Compound & Space group & Theory & Remark & Result \\
\hline
MgHfIn2 & P4/mmm & DFT (r2SCAN) & metallic, and in good metals electrons carry most of the heat & ratio of bulk modulus to shear modulus 1.62; speed of longitudinal sound waves 4.19 km/s; transverse sound velocity 2.44 km/s; average sound speed v_avg 2.71 km/s; Debye temperature T_D 291 K; κ_min 0.66 W m-1 K-1 \\
YSc6Se8 & Fm-3m & DFT (r2SCAN) & - & zz component of the Y electric-field-gradient tensor in its principal axis system 0.00 ×10²¹ V/m²; zz component of the Sc electric-field-gradient tensor in its principal axis system -0.44 ×10²¹ V/m²; EFG asymmetry parameter η at the Sc site 0.24; magnitude of e²qQ/h at the Sc site 2.37 MHz; highest Sc NQR frequency 0.504 MHz \\
LiMg2Pt5 & I4/mmm & DFT (r2SCAN) & - & volume per atom 15 Å³/atom \\
BiIn4Te3 & I4/mmm & r2SCAN+rVV10 & - & indium 5p occupation number per atom 1.6; tellurium 5s occupation number per atom 1.7; E_F-referenced center of mass of the occupied Te 5s partial DOS -11.59 eV; tellurium 5p occupation number per atom 4.3; E_F-referenced center of mass of the occupied Te 5p partial DOS -3.24 eV \\
YBi3Mo2O12 & C2/c & DFT (r2SCAN) & - & energy above the convex hull 0.0 meV/atom; cohesive energy of the solid 5.25 eV atom⁻¹; density ρ 7.02 g/cm^3; formation energy with SOC -2.034 eV atom⁻¹ \\
NaBa3NbO6 & R-3c & r2SCAN + SOC & - & VB spin splitting 0.00 meV; valence-band linear Rashba/Dresselhaus spin-splitting coefficient 0.00 eV Å; SOC-induced conduction-band spin splitting 0.00 meV; conduction band spin splitting parameter α_c 0.00 eV Å \\
Ag12In3Sn & P4/mmm & DFT (r2SCAN) & - & silver 4d occupation number per atom 9.8; E_F-referenced center of mass of the occupied Ag 4d partial DOS -5.08 eV; indium 5s occupation number per atom 1.4; E_F-referenced center of mass of the occupied In 5s partial DOS -5.96 eV; indium 5p occupation number per atom 2.5; E_F-referenced center of mass of the occupied In 5p partial DOS -3.35 eV \\
La2PbSe & I41/amd & r2SCAN+rVV10 & - & Fermi-level density of states g(E_F) in the presence of SOC 0.25 per eV per atom \\
Ta6VW & I4/mmm & DFT (r2SCAN) & - & total magnetic moment per atom 0.0 μB/atom \\
Sr2PbSnSe4 & P2/m & r2SCAN+rVV10 & - & zz component of the Pb electric-field-gradient tensor in its principal axis system 0.61 ×10²¹ V/m²; EFG asymmetry parameter η at the Pb site 0.13; zz component of the Sn electric-field-gradient tensor in its principal axis system 0.41 ×10²¹ V/m²; EFG asymmetry parameter η at the Sn site 0.13 \\
Ca3Ni3In & Cmcm & DFT (r2SCAN) & - & imaginary dielectric function ε_2 (interband only) at 0.5 eV 71; imaginary dielectric function ε_2 (interband only) at 0.75 eV 40; imaginary dielectric function ε_2 (interband only) at 1 eV 25; imaginary dielectric function ε_2 (interband only) at 1.25 eV 22; imaginary dielectric function ε_2 (interband only) at 1.5 eV 20; imaginary dielectric function ε_2 (interband only) at 2 eV 14 \\
CuHgPdO4 & Imma & r2SCAN+U & - & total magnetic moment per atom 0.0 μB/atom \\
Ca4Rh2Zn3 & C2/m & DFT (r2SCAN) & metallic, and in good metals electrons carry most of the heat & ratio of bulk modulus to shear modulus 2.07; speed of longitudinal sound waves 4.05 km/s; transverse sound velocity 2.20 km/s; average sound speed v_avg 2.45 km/s; Debye temperature T_D 256 K; κ_min 0.58 W m-1 K-1 \\
HfCoZn & Cmcm & DFT (r2SCAN) & - & elastic constant C11 249 GPa; elastic constant C12 129 GPa; elastic constant C13 120 GPa; elastic constant C22 230 GPa; elastic constant C23 107 GPa; elastic constant C33 265 GPa \\
BaInSb & P3m1 & r2SCAN+rVV10 & - & CBM effective mass 0.36 m0 \\
Pd5PbP & P4/mmm & DFT (r2SCAN) & - & d_NN(Pd–P) 2.43 Å; d_NN(Pd–Pb) 2.81 Å \\
SrSnSi & C2/m & DFT (r2SCAN) & - & elastic constant C11 82.5 GPa; elastic constant C12 16.9 GPa; elastic constant C13 26.5 GPa; elastic constant C22 99.7 GPa; elastic constant C23 25.9 GPa; elastic constant C33 87.3 GPa \\
UAu2 & P6/mmm & DFT (r2SCAN) & - & CIE 1976 lightness 78; CIELAB a* 1; CIELAB b* 1; CIELAB chroma 2 \\
Zr3Ru2Pt & P4/mmm & DFT (r2SCAN) & - & ε′(633 nm) -0.13; absorptive part ε_2 of the complex permittivity for 633 nm light 16 \\
Lu6Co2Ga & Immm & DFT (r2SCAN) & - & total magnetic moment per atom 0.0 μB/atom \\
C12H14N2O3S & P-1 & r2SCAN+rVV10 & - & ΔE(VB1–VB2) 0.29 eV \\
La6FeBr10 & P41 & r2SCAN+rVV10 & - & mean Bader basin volume V_Bader of La 24.1 Å3; mean Bader basin volume V_Bader of Fe 25.3 Å3; mean Bader basin volume V_Bader of Br 34.1 Å3 \\
NiIr2Zn4 & I4/mmm & DFT (r2SCAN) & - & ΔE_f -0.2 eV atom⁻¹ \\
K2Sr2NpO6 & C2/m & r2SCAN+U & - & potassium 3p occupation number per atom 6.0; occupied K 3p band center relative to the valence band maximum -12.47 eV; neptunium 6d occupation number per atom 1.7; occupied Np 6d band center relative to the valence band maximum -2.59 eV; neptunium 5f occupation number per atom 3.5; occupied Np 5f band center relative to the valence band maximum -1.04 eV \\